compound; space group; case; functional; result
CuAl2 intermetallic; I4/mcm; point defect Cl_i, most stable position, Cl coordination: 4 Al; DFT-r2SCAN; "lowest of the three local vibrational mode energies of Cl (host atoms fixed) 24 meV; energy quantum of the second-highest of the three localised chlorine vibrations with the host held fixed 31 meV; energy of the highest of the three local vibrational modes of Cl in a frozen host lattice 31 meV"
titanium nitride TiN; Fm-3m; Cl_i migration, highest transition state on the 3D diffusion pathway, Cl neighbors N ×4 and Ti ×4, host N moved off-lattice, with Cl dislodging one N and taking its place in the equilibrium geometry; DFT-r2SCAN; "ħω of Cl (softer of two modes perpendicular to the path, fixed host) 62 meV; higher vibrational energy ħω of Cl perpendicular to the migration path (host atoms fixed) 62 meV"
Mo3Al intermetallic; Pm-3n; point defect Cl_i, Cl at its preferred site, with 3 Mo and 2 Al in its coordination shell; DFT-r2SCAN; "lowest of the three local vibrational mode energies of Cl (host atoms fixed) 24 meV; energy quantum of the second-highest of the three localised chlorine vibrations with the host held fixed 55 meV; energy of the highest of the three local vibrational modes of Cl in a frozen host lattice 55 meV"
tantalum nitride Ta2N; P-31m; Cl_i migration, Cl on the N site with that atom kicked out in the ground state, at the highest saddle point for 3D diffusion, where Cl has 4 Ta and 3 N neighbors; DFT-r2SCAN; "ħω of Cl (softer of two modes perpendicular to the path, fixed host) 54 meV; higher vibrational energy ħω of Cl perpendicular to the migration path (host atoms fixed) 66 meV"
Al3Sc intermetallic; Pm-3m; Cl_i migration, highest TS for 3D diffusion, Cl coordination: 3 Al + 2 Sc, off-lattice host Al; DFT-r2SCAN; "ħω of Cl (softer of two modes perpendicular to the path, fixed host) 42 meV; higher vibrational energy ħω of Cl perpendicular to the migration path (host atoms fixed) 43 meV"
NiAl intermetallic; Pm-3m; point defect Cl_i, Cl at its preferred site, with 2 Ni and 2 Al in its coordination shell; DFT-r2SCAN; "lowest of the three local vibrational mode energies of Cl (host atoms fixed) 39 meV; energy quantum of the second-highest of the three localised chlorine vibrations with the host held fixed 43 meV; energy of the highest of the three local vibrational modes of Cl in a frozen host lattice 50 meV"